| formula | space group | case | method | result |
|---|---|---|---|---|
| β-TaNO | - | +1.6% isotropic strain within the (010) plane | PBEsol | static dielectric constant ε0 27 |
| LaYRu2Co2B4 | C222, orthorhombic | ε_[100] = +0.75%, uniaxial | BEEF-vdW | cell volume per atom 14 Å3/atom |
| NaAlSe2 | C2, monoclinic | ε_[010] = +1.2%, uniaxial | r2SCAN | static dielectric constant ε0 5 |
| BiSbV2O8 | P2, monoclinic | - | AK13 | computed bandgap 2.8 eV |
| ZnAlBO4 | I-4, tetragonal | -0.8% isotropic strain within the (001) plane | DD-r2SCANH | computed bandgap 8.1 eV |
| Ru2Pt3 | R-3m, rhombohedral | - | PBEsol | bulk modulus B 305 GPa |
| SrPdAs | P6_3/mmc, hexagonal | - | HSE03+SOC | density of states N(E) averaged over approximately EF ± 0.2 eV 0.568 states/eV per atom |
| Pt3Te4Se2 | R3 | - | SCAN+rVV10 | density of states N(E) averaged over approximately EF ± 0.4 eV 0.328 states/eV per atom |